Computed values

We ran r2SCAN on NbV2Mo2 [R-3m] and found that its hyperbolic spectral bandwidth Δ(ħω) is 0.00 eV and its mean imaginary part of the interband dielectric function from 800 to 2500 nm is 65. When Be12 Co1 [I4/mmm, tetragonal] is calculated with r2SCAN, the mean Bader basin volume V_Bader of Co is 14.2 Å³ and the mean Bader basin volume V_Bader of Be is 3.3 Å³. When Tl3VSe2S2 [Fmm2] is calculated with r²SCAN+rVV10, the a-axis hole mass mh,a is 0.41 mₑ, the c-axis hole effective mass is 0.91 mₑ and the hole effective mass along [010] is 2.5 mₑ. When C11H10N4 [P-1, triclinic] is calculated with r²SCAN+rVV10, the average volume per atom is 8.9 Å^3/atom. We ran r2SCAN on Ir6 La1 Sn4 [P-6m2, hexagonal] and found that its La 5d projected DOS at the Fermi level (states/eV per La atom) is 0.33, its La 4f projected DOS at the Fermi level (states/eV per La atom) is 0.056, its Ir 5d projected DOS at the Fermi level (states/eV per Ir atom) is 0.48, its Sn 5s projected DOS at the Fermi level (states/eV per Sn atom) is 0.047 and its Sn 5p projected DOS at the Fermi level (states/eV per Sn atom) is 0.12. We ran r2SCAN on Li1 O3 Rb1 Ti1 [Cmcm, orthorhombic] and found that its E above hull is 25 meV per atom, its atomisation energy per atom is 5.31 eV/atom and its crystal density is 3.95 g/cm^3. When Al1 O6 Pa1 V1 [P312, trigonal] is calculated with HSE06, the magnitude of the largest V magnetic moment within atomic spheres is 0.78 μB. When HfZr2Ir2CuAl3 [Amm2] is calculated with r2SCAN, the N(EF) including spin-orbit coupling is 0.24 per eV per atom and the cohesive energy with SOC is 5.78 eV/atom. When Na3 Sb1 Sc2 Te6 [C2/m, monoclinic] is calculated with r²SCAN+rVV10, the calculated direct band gap is 1.76 eV and the calculated band gap with SOC is 1.45 eV. When H1 I1 Rb2 [R-3m, rhombohedral] is calculated with HSE06, the calculated direct band gap is 4.52 eV, the calculated band gap with SOC is 4.42 eV and the calculated direct gap Eg,dir with spin-orbit coupling included is 4.45 eV. We ran r2SCAN on Cr3 V4 W1 [Pmmm, orthorhombic] and found that its normalized volume derivative of the magnetic moment, (V/M)(dM/dV) is 6.45 and its bulk modulus of elasticity is 148 GPa. When Br6 Ge1 Li2 Sn1 [R3, rhombohedral] is calculated with r²SCAN + spin-orbit coupling, the r2SCAN band gap with spin-orbit coupling is 3.09 eV. We ran r2SCAN on Al1 Ni4 Si3 [R3, rhombohedral] and found that its worst-axis resistivity scaling figure of merit ρ0 × λ is 23.4 ×10⁻¹⁶ Ω m². We ran r²SCAN+rVV10 on Au2 Bi2 Na1 Rb3 [Pm, monoclinic] and found that its heat of formation is -0.44 eV/atom. We ran r²SCAN + spin-orbit coupling on Ga1 Ni1 Rh3 [Cmcm, orthorhombic] and found that its orbital moment per Ni atom (M ∥ c) is 0.043 μB and its orbital magnetic moment of nickel with spins along the a axis is 0.047 μB. We ran r2SCAN on Sc2NiPt3Ga2 [P3m1] and found that its heat of formation is -0.98 eV/atom. When Cu1 F2 Ni1 [R-3m, rhombohedral] is calculated with r²SCAN+U+rVV10, the mean Bader basin volume V_Bader of Cu is 22.8 Å³, the mean Bader basin volume V_Bader of Ni is 8.1 Å³ and the mean Bader basin volume V_Bader of F is 12.2 Å³. We ran r2SCAN on Al2 B2 Fe1 [P4/mbm, tetragonal] and found that its bulk modulus B0 is 196 GPa. We ran r²SCAN+rVV10 on Au1 Rb1 Te4 [C2/c, monoclinic] and found that its calculated direct gap Eg,dir with spin-orbit coupling included is 0.50 eV. When Cu2 F8 La1 Rb1 [I422, tetragonal] is calculated with HSE06, the calculated direct band gap is 5.55 eV. We ran r2SCAN on Sc8C3N [R-3m] and found that its worst-axis resistivity scaling figure of merit ρ0 × λ is 112 ×10⁻¹⁶ Ω m². We ran r²SCAN+U shifted to the HSE06 gap on Ac2 Ni1 O4 [I4/mmm, tetragonal] and found that its refractive index in the long-wavelength limit is 2.10, its ion-clamped dielectric constant is 4.42, its real refractive index (589 nm) is 2.15, its long-wavelength refractive-index anisotropy is 0.034, its birefringence at 589 nm is 0.036 and its Abbe value is 34. When Rb2YGaSi4O12 [C2/c] is calculated with r2SCAN, the mean atoms-in-molecules (AIM) charge on Rb is 0.89 e, the mean atoms-in-molecules (AIM) charge on Y is 2.33 e, the mean atoms-in-molecules (AIM) charge on Ga is 2.00 e, the mean atoms-in-molecules (AIM) charge on Si is 3.33 e and the mean atoms-in-molecules (AIM) charge on O is -1.62 e. We ran r2SCAN on Ag2 O8 P2 Zr1 [P-3, trigonal] and found that its bulk modulus B0 is 72 GPa. When Pd2Pt3In [Fddd] is calculated with r2SCAN, the bulk modulus B0 is 209 GPa. When Al1 Cu1 Zr1 [Imma, orthorhombic] is calculated with r2SCAN, the interband part of Im ε(ω) at a photon energy of 0.5 eV is 56, the interband part of Im ε(ω) at a photon energy of 0.75 eV is 47, the interband part of Im ε(ω) at a photon energy of 1 eV is 40, the interband part of Im ε(ω) at a photon energy of 1.25 eV is 34, the interband part of Im ε(ω) at a photon energy of 1.5 eV is 28 and the interband part of Im ε(ω) at a photon energy of 2 eV is 17. When As2 Ge2 Zr5 [Cmce, orthorhombic] is calculated with r2SCAN, the mean imaginary part of the interband dielectric function from 800 to 2500 nm is 38. We ran r²SCAN + spin-orbit coupling on Ga4 Ge1 Sb2 Se1 [I-42m, tetragonal] and found that its r2SCAN band gap with spin-orbit coupling is 0.21 eV. We ran r2SCAN on SrPt3Sn2 [P6/mmm] and found that its average volume per atom is 21.3 Å^3/atom. We ran r2SCAN on Ga1 S3 Sr1 [P-1, triclinic] and found that its mean Bader basin volume V_Bader of Sr is 19.8 Å³, its mean Bader basin volume V_Bader of Ga is 12.3 Å³ and its mean Bader basin volume V_Bader of S is 29.3 Å³. We ran r2SCAN on Nb6AlTe [Pm-3] and found that its occupation n_5p per Te atom is 3.9 and its normalized first moment of the occupied Te 5p projected density of states about EF is -5.43 eV. When Ag4TeO5 [C2/c] is calculated with r2SCAN, the effective electron mass at 3° to the a* axis is 0.51 mₑ, the electron effective mass along b is 0.54 mₑ and the electron effective mass me* at 3° from c is 0.66 mₑ.